{"compound": "Mg2PtPd intermetallic", "space_group": "P4/mmm", "method": "PET-OMat-S (machine-learned potential)", "enthalpy of formation [eV/atom]": -0.8}
{"compound": "silver copper aluminum telluride (AgCuAl2Te4)", "space_group": "I-42m", "method": "HISS", "calculated direct gap E_g,dir [eV]": 1.886, "directionally averaged hole effective mass (harmonic mean) [m_0]": 0.313, "shear modulus (VRH average) [GPa]": 22.64, "Young's modulus (Voigt–Reuss–Hill average) [GPa]": 59.41, "C11 [GPa]": 72.86, "C12 [GPa]": 45.65}
{"compound": "RhBaSbO6", "space_group": "P312", "method": "optPBE-vdW", "shear modulus (VRH average) [GPa]": 34.48, "Young's modulus (Voigt–Reuss–Hill average) [GPa]": 91.31, "C11 [GPa]": 176.7, "C12 [GPa]": 94.65, "C13 [GPa]": 50.97, "C33 [GPa]": 94.12}
{"compound": "cubic TaKO3", "method": "HISS+SOC", "calculated VBM–CBM gap [eV]": 4.2, "experiment": "band gap = 3.57 eV (cubic perovskite, electroreflectance)"}
{"compound": "ordered Sc0.4In0.6N", "space_group": "Imm2", "method": "HSE", "calculated direct gap E_g,dir [eV]": 1.945}
{"compound": "LaTaAs2", "space_group": "R-3m", "method": "rev-vdW-DF2", "electronic density of states near the Fermi level (within about 0.2 eV) [states/eV per atom]": 0.402, "average band velocity magnitude at E_F [10⁵ m/s]": 4.326}
{"compound": "ordered BeCd0.5Zn0.5O2", "space_group": "P3m1", "method": "r2SCAN+D3(BJ)-ATM", "remark": "without LO-TO splitting", "highest optical phonon frequency at Γ [cm⁻¹]": 979}
{"compound": "CaPdZn6 intermetallic", "space_group": "P4/mmm", "method": "HSE", "calculated VBM–CBM gap [eV]": 0.0}
{"compound": "HgCu2GeSe2Te2", "space_group": "Fmm2", "system": "(010) in-plane biaxial strain of +1.6%, no out-of-plane cell relaxation", "method": "r²SCAN", "calculated VBM–CBM gap [eV]": 0.0}
{"compound": "Ga2Al2PSbAs2", "space_group": "Fmm2", "method": "GGA-PBEsol", "conduction-band effective mass [m_0]": 0.13}
{"compound": "hafnium titanium sulfide (Hf2TiS6)", "space_group": "P-3m1", "system": "under biaxial strain of +2% in the (0001) plane", "method": "r2SCAN+D3(BJ)", "volume [Å³/atom]": 22}
{"compound": "vanadium chloride (VCl2)", "space_group": "C2/m", "method": "r2SCAN+D3(BJ)-ATM", "calculated VBM–CBM gap [eV]": 2.4}